Simulation summary

crystal & system & method & remark & vertical charge transition level above the VBM of amorphous In$_3$GaZn$_2$O$_8$ (charge +1 → 0) [eV] & E(q = 0, geometry of q = +1) − E(q = 0, relaxed geometry) [eV] & vertical charge transition level above the VBM of amorphous In$_3$GaZn$_2$O$_8$ (charge 0 → +1) [eV] & E(q = +1, geometry of q = 0) − E(q = +1, relaxed geometry) [eV] & configuration-coordinate difference ΔQ between the +1 and 0 charge states [amu^½ Å] \\
\hline
near-interfacial O_i defect in an a-HfO$_2$/a-In$_3$GaZn$_2$O$_8$ stack & 1.0 Å into the amorphous HfO2 from interface 1, bonded to 2 Hf + 1 O + 1 Zn at charge +2, bonded to 1 Hf + 1 In + 1 Zn at charge -2 & HSE06 & one site in one model; this method missed its lab check; includes rebonding & 2.71 & 1.61 & -0.34 & 1.45 & 7.1 \\